Calculated properties

GGA-PBEsol gives GeSi3O8 [Cmmm] a computed largest gap near E_F of 3.709 eV and a computed HOMO-LUMO gap of 3.709 eV.